First-principles data

With HISS+SOC, we obtain for Ti4SiC2As (P-6m2) a calculated band gap of 0.0 eV.
With GFN1-xTB (tight binding), we obtain for InGa3P2As2 (#160) (remark: without LO-TO splitting) a highest phonon wavenumber at q = 0 (without LO–TO splitting) of 342 cm^-1.
Calculations on MgCd4ZnSe6 (P3m1) with r2SCAN yield an electron effective mass m* of 0.12 m0.
Calculations on Hf2N2S (#164) with r2SCAN yield a unit-cell parameter a of 3.569 Å, a cell length c of 6.400 Å, a mass density of 9.809 g cm⁻³, a mean distance to the closest neighbouring atom of 2.247 Å, a distance from sulfur to the closest atom in its first coordination shell of 2.803 Å and a d_max from S to its first coordination shell of 3.119 Å.
Calculations on wurtzite zinc telluride (#186) (sheared by +3.6% between the [1-100] and [11-20] axes) with Stillinger-Weber (force field) yield a strain energy per atom of 2.362 meV/atom and a shear stress τ of 0.764 GPa.
Calculations on AlGaN2 (Pmn21) with PBEsol yield a transverse elastic wave velocity in the polycrystal of 4.891 km/s and an elastic Debye temperature θ_D of 729.4 K.
Calculations on Ta2MnVPt4 (#65) with MS-B86bl yield a DOS within ~0.2 eV of E_F of 0.660 states/eV per atom, an electron spin polarization in an energy window around E_F of -12.28 % and a maximum local spin moment of 3.227 Bohr magnetons.
Calculations on SrMgAgSn2 (#119) (under uniaxial strain of -1.5% in the [001] direction) with SevenNet-l3i5 (machine-learned potential) yield a lowest zone-center optical phonon frequency (negative if imaginary) of 11.43 cm^-1.
Calculations on SnSi4Ge2C (Pm) with r2SCAN yield a lowest zone-center optical phonon frequency (negative if imaginary) of 59.97 cm^-1.
Calculations on defect chalcopyrite zinc selenogallate (#82) with LDA yield a formation energy of -0.6 eV/atom.
Calculations on Ag2In2STe3 (#5) (at 1.5 GPa) with LDA yield a calculated smallest direct gap of 0.149 eV.
Calculations on LaTe2 (lanthanum ditelluride) (#12) (under uniaxial strain of +0.75% in the [100] direction) with MACE-MPA-0 (machine-learned potential) yield a strain energy per atom of 0.106 meV/atom and a tension-positive uniaxial stress of 0.119 GPa.
Calculations on Rb2CdThSe4 (#10) with r²SCAN+D3(BJ)+SOC yield an electron effective mass m* of 0.35 m0.
With HSE06, we obtain for LiNbOsPb (F-43m) a calculated band gap of 1.0 eV.
With PBEsol, we obtain for BaZnAsH (#129) a lowest zone-center optical phonon frequency (negative if imaginary) of 57.61 cm^-1.
With HSEsol, we obtain for MgNi (#123) a lowest zone-center optical phonon frequency (negative if imaginary) of 276.1 cm^-1.